| Compound | Space group | System | Functional | Remark | Surface energy [J m-2] | expt. |
|---|---|---|---|---|---|---|
| TiPdGe | P-62m | (10-10) surface, 15.1 Å film | GGA-PBEsol | - | 2.0 | - |
| Cl1 K1 | - | (110)-oriented surface, 13.3 Å slab | GGA-PBEsol | - | 0.3 | Cl1 K1 (Fm-3m): surface energy = 0.11 J/m² (298 K) |
| hexagonal Rb₃Sb | - | (0001)-oriented surface, 5.6 Å slab | GGA-PBEsol | - | 0.2 | - |
| Si1 Ti1 | Cmmm | (100)-oriented surface, 10.9 Å slab | GGA-PBEsol | - | 1.8 | - |
| Al1 As3 Ga2 | P3m1 | (112̄0)-oriented surface, 6.0 Å slab | GGA-PBEsol | - | 0.8 | - |
| hexagonal MgB₂ | - | (112̄0)-oriented surface, 9.1 Å slab | LDA | - | 2.7 | - |
| Ag1 Ni1 | R3̄m | (101̄0)-oriented surface, 6.2 Å slab | LDA | doubtful: it includes the strain energy of another functional's geometry | 1.8 | - |
| Pb1 Se2 Sn1 | R3̄m | (112̄0)-oriented surface, 6.5 Å slab | optB88-vdW | - | 0.6 | - |
| face-centered tetragonal In | - | (001)-oriented surface, 9.1 Å slab | GGA-PBEsol | doubtful: it includes the strain energy of another functional's geometry | 0.6 | In (I4/mmm): mean surface energy = 0.674 J/m² (high temperature, near melting point) |
| Se2 Sn1 Sr1 | R3̄m | (112̄0)-oriented surface, 8.8 Å slab | GGA-PBE | - | 0.4 | - |
| B3 N2 P1 | P3m1 | (112̄0)-oriented surface, 8.3 Å slab | r²SCAN | doubtful: it includes the strain energy of another functional's geometry | 0.3 | - |
| As2 In5 P1 Sb2 | R3m | (112̄0)-oriented surface, 8.9 Å slab | PET-MAD-S 1.6 (machine-learned potential) | - | 0.5 | - |
| Ag2GaSn | P-6m2 | (11-20) surface, 8.1 Å film | GGA-PBE | - | 0.4 | - |
| Ni1 Pt3 Si4 | P2₁/m | (010)-oriented surface, 7.1 Å slab | r²SCAN+rVV10 | doubtful: it includes the strain energy of another functional's geometry | 1.9 | - |
| Y2Sc3N5 | I4/mmm | (110) surface, 9.3 Å film | MACE-MPA-0 (machine-learned potential) | - | 1.1 | - |
| MoP | P-6m2 | (11-20) surface, 4.9 Å film | PET-MAD-S 1.6 (machine-learned potential) | - | 2.4 | - |